crystal; symmetry; system; theory; result; experiment
MoC; P63/mmc; -; PBEsol; electronic DOS in a window of about ±0.4 eV centered on the Fermi energy 0.356 states/eV per atom; -
InAl2GaAs2Sb2; Pm; -; PET-OMAD-S (machine-learned potential); formation energy per atom -0.20 eV/atom; -
chalcopyrite CuGaS2; I-42d; (110) surface, 7.5 Å film; PBEsol+D3; ionization potential (IP) 5.43 eV; -
BaCdAsF; No. 129; In replacing Cd, 1/8 substitution; LDA; "lattice constant a 4.391 Å; c 9.072 Å; average bond length at the dopant site (8 nearest neighbors) 2.953 Å; per-atom volume change ΔV/V0 0.756 %"; -
HfZr2CN2; P-3m1; P substituting for C, 1 in 4; r²SCAN+rVV10; electronic DOS in a window of about ±0.4 eV centered on the Fermi energy 0.289 states/eV per atom; -
Rb2Ca2AsSb; P4mm; neutral Rb interstitial, under +1.5% of biaxial strain in the (001) plane, 24-atom cell, from the pure elements; PBEsol; defect formation enthalpy ΔHf 1.22 eV; -
defect chalcopyrite HgIn2Te4; No. 82; -; r2SCAN; "calculated largest energy gap near the Fermi level 0.948 eV; calculated energy of the lowest unoccupied state relative to the highest occupied state 0.948 eV"; band gap 0.86 eV (defect chalcopyrite (uncertain), 298 K)
Co2NiSi6(10-10); No. 164; 6.6 Å thick layer; PBE; vacuum work function 4.83 eV; -